LuHBrI (space group P-3m1), P-3m1 order with 25% unlike pairs | LDA (remark: doubtful: it includes the strain energy of another functional's geometry) | energy measured from that of the P-3m1 ordering with an unlike-pair fraction of 10% 0.193 meV per atom